Computed values

With RPBE//rev-vdW-DF2, we obtain for the reaction Ru(CH2CHCHCH2)(PhEt)* → Ru(CH2CHCHCH2)* + PhEt* on Ru(10-15) precovered with 5.9 NH per nm² (1.69 nm² cell, PhEt: ethylbenzene) (remark: the layer rearranges into a higher form than its reference, and a lower one may exist; the barrier may be far too high, as the path may not begin at the reactant's lowest pose; the search may have missed a lower arrangement of the layer; the reactant is unbound in this method, so this means little) an E$_{a}$ from the adsorbed reactant of 0.61 eV.

With rev-vdW-DF2, we obtain for NiCl$_{2}$* → NiCl* + Cl* on Al/Ni-terminated NiAl(110) with 5.3 preadsorbed C$_{2}$H$_{5}$ per nm² (0.94 nm² cell) (remark: this method missed its lab check on clean surfaces' barriers; the layer rearranges into a lower form than its reference; the layer has a lower arrangement that the search missed; the saddle has no imaginary mode on a rigid slab; counts from the reactant's rearranged layer; the top may be too high, as its layer is in a higher form than the reactant's) an E$_{a}$ from the adsorbed reactant of 0.37 eV.

With optB88-vdW//rev-vdW-DF2, we obtain for the reaction Rh(EtCp)(cod)* → Rh(cod)* + (EtCp)* on Rh(211) precovered with 11.2 H per nm² (1.78 nm² cell, cod: 1,5-cyclooctadiene) (remark: the same calculation in rev-vdW-DF2 missed its lab check on clean surfaces' barriers; an adsorbate's ring lies on the surface, and has nearly left its metal) an E$_{a}$ from the adsorbed reactant of 0.24 eV.

Calculations on the reaction Ir(EtCp)(CO)2* → Ir(EtCp)(CO)* + CO* on Ir(111) with optB88-vdW//rev-vdW-DF2 (remark: the same calculation in rev-vdW-DF2 missed its lab check; an adsorbate's ring lies on the surface, and has nearly left its metal) yield an E$_{a}$ from the adsorbed reactant of 0.15 eV.

With r2SCAN+rVV10//rev-vdW-DF2, we obtain for the reaction SiHCl$_{3}$* → SiCl$_{3}$* + H* on Si-terminated CoSi$_{2}$(111) precovered with 3.6 CO per nm² (1.12 nm² cell) (remark: the same calculation in rev-vdW-DF2 missed its lab check on clean surfaces' barriers) an E$_{a}$ from the adsorbed reactant of 0.93 eV, an apparent activation energy relative to the gas-phase reactant of 0.44 eV and a ΔE$_{TS}$ relative to the clean surface (gas-phase reference for both) of 0.30 eV.

Calculations on the reaction Ru(tmm)(CO)3* → Ru(CH2C(CH)CH2)(CO)3* + H* on Al/Ru-terminated RuAl(110) (tmm: trimethylenemethane) with rev-vdW-DF2 (remark: this method missed its lab check; a pose with a barely broken bond is lower) yield an E$_{a}$ from the adsorbed reactant of 0.29 eV.